ordered HfSTe0.75Se0.25 in No. 1 by DFT-LDA (remark: doubtful: it includes the strain energy of another functional's geometry) => formation energy -1.4 eV/atom
PdPtFe2 in No. 47, (110) facet, 6.5 Å film by WC => calculated band gap 0.0 eV
cubic double perovskite strontium aluminum tantalate, neutral aluminum-on-tantalum antisite defect (Al_Ta), 40-atom cell by GGA-PBE (remark: doubtful) => net spin moment of the cell 0.000 μB, largest spin moment on one atom 0.000 μB
GeSc2Te4 in I-4m2, (100) surface, 5.8 Å film by DFT-LDA => calculated band gap 0.6 eV
InAlNSb in R3m by GGA-PBE => volume 22 Å³/atom
α-lanthanum, (0001) facet, 21.2 Å film by WC (remark: doubtful: it includes the strain energy of another functional's geometry) => surface energy 0.8 J/m2
LaYTa2O8 in C2, neutral Ta vacancy (site 1 of 2), 24-atom cell by GGA-PBEsol => net spin moment of the cell 1 μB, largest spin moment on one atom 0.265 μB
A15 Nb3Sn in Pm-3n, Pb substituting for Sn, 1 in 8 by DFT-LDA (remark: doubtful) => density of states within about 0.4 eV of the Fermi level 1.059 states/eV per atom
FeO in P42/mmc, (101) surface, 7.4 Å film by r²SCAN (remark: not the ground state; doubtful) => work function 4.4 eV; vs expt.: FeO (NaCl type, Fm-3m): work function = 3.85 eV
rock-salt scandium nitride in No. 225, neutral scandium vacancy (V_Sc), 32-atom cell by GGA-PBE => net spin moment of the cell 1.001 μB, largest spin moment on one atom 0.044 μB
GeSSe, freestanding sheet by RPBE+D3 (remark: doubtful) => electron affinity 5.4 eV
ordered MgTe0.25Se0.75 in No. 160, arsenic atom occupying a selenium lattice site (As_Se) (site 1 of 3), under -3% of biaxial strain in the (0001) plane (on the ordered crystal's own axes), 1 in 12 by PBE+D3(BJ) (remark: doubtful: it includes the strain energy of another functional's geometry) => substitution energy 2.7 eV
HfPtGe2 in Pmn21, (100) surface, 3.9 Å film by rev-vdW-DF2 => ionization energy 4.4 eV
B20 CoSi in P213, (001) surface, 6.6 Å film by WC => work function 4.5 eV; vs expt.: CoSi (P213): work function = 4.87 eV (polycrystal)
In in Fm-3m, Ge substituting for In, 1 in 27 by GGA-PBE => density of states within about 0.4 eV of the Fermi level 0.454 states/eV per atom
Ni5Pd2 in No. 12, (100) facet, 4.2 Å film by MEAM (force field) => surface energy 1.7 J/m2
TiLaGe2 in No. 63, (001) facet, 6.2 Å film by GGA-PBEsol => mean distance to the nearest neighbour 2.707 Å, distance between the film's outermost nuclei 4.504 Å, shortest distance between two atoms 2.512 Å
boron oxide in No. 167, freestanding sheet, 2 layers by SCAN => electron affinity 1.8 eV
SnPtSe4 in P-3m1, neutral Sn-on-Se antisite (next to 3 Sn), 24-atom cell, from the pure elements by PBE+D3(BJ) (remark: doubtful: it relaxed to a cell whose proportions differ from the given one's by over 8%) => formation energy 1.0 eV
indium antimonide, film with its surfaces parallel to the (100) planes, about 14 Å thick by PBE+D3(BJ) => density of states within about 0.2 eV of the Fermi level 0.477 states/eV per atom
ordered GeS0.5Se0.25Te0.25 in No. 6 by rev-vdW-DF2 => hole mass (harmonic mean over directions) 0.450 m_e
Al3Ru2 in No. 139, gallium atom occupying an aluminum lattice site (Ga_Al) (next to 9 Al and 5 Ru), 6.67% Ga by PW91 => density of states within about 0.4 eV of the Fermi level 0.331 states/eV per atom
ordered Cd0.5Zn0.5Se in No. 156, (11-20) facet, 10.3 Å film by r²SCAN+D3(BJ)-ATM => electron affinity 4.0 eV
wurtzite gallium phosphide, (11-20) facet, 5.8 Å film by HSE06@PBE => ionization energy 6.1 eV; vs expt.: GaP (F-43m): ionisation energy = 5.86 eV
Zn5S3SeTe in Imm2, (100) surface, 3.9 Å film by GGA-PBEsol => mean distance to the nearest neighbour 2.297 Å, distance between the film's outermost nuclei 3.368 Å, shortest distance between two atoms 2.236 Å
rhombohedral aluminum carbide, neutral carbon interstitial (C_i), 28-atom cell by DFT-LDA => largest shift of a host atom 0.672 Å
Y3GaAlN5 in Cm by DFT-LDA (remark: doubtful: it includes the strain energy of another functional's geometry) => formation energy -1.5 eV/atom
ordered Ge1.5Si1.5N4 in No. 5 by PET-MAD-S 1.6 (machine-learned potential) => formation energy -0.7 eV/atom
ordered Mg0.5Cd0.5CuO2 in No. 6 by GGA-PBE (remark: doubtful: the run may have ended in a false, metastable or unconverged electronic or spin state) => density of states within about 0.4 eV of the Fermi level 0.652 states/eV per atom, largest spin moment on one atom 0.000 μB
diamond-cubic germanium in No. 227, (001) facet, 10.1 Å film, hydrogen-capped by rSCAN (remark: doubtful: it includes the strain energy of another functional's geometry) => surface energy relative to the bulk and H2 molecules 0.563 J/m²
BiSbSeTe2 in No. 10 by PET-OMat-S+D3(BJ) (machine-learned potential) => shear modulus (Hill average) 16.34 GPa, Young's modulus (Hill average) 42.20 GPa, Poisson's ratio (Hill average) 0.291
alpha-quartz silica in No. 154 by GGA-PBEsol => static dielectric constant 5; vs expt.: static permittivity = 4.5 (quartz, at 1.8 GHz)